Calculated properties

compound	space group	system	method	remark	E_m(V_Mg) along the lowest-barrier path (HSE06) [eV]
CaCl4Mg	P2/m	ion: Mg, by: vacancy, directions: 1	a search for hops corrected in HSE06 (with a learned potential, which alone relaxed some or all structures)	here with no correction for the supercell's size	0.80
MgZn2Cl6	Pmmn	ion: Mg, by: vacancy, directions: 1	a search for hops corrected in HSE06 (with a learned potential, which alone relaxed some or all structures)	-	0.21